First-principles data

AgCu4Nb (space group F-43m, no. 216), on the lattice of NbRuCu4
functional: rSCAN
calculated band gap: 0.00 eV

Ga5InSb7Sc (space group R3m, no. 160)
functional: HSE06
average volume per atom: 30.8 Å3/atom

Cu2Ga2STe3 (space group C2, no. 5), +2% biaxial strain in the (001) plane
functional: HSE06
calculated band gap: 1.27 eV

Hf2Sn (space group I4/mcm, no. 140)
functional: OFR2
E_form: -0.32 eV atom⁻¹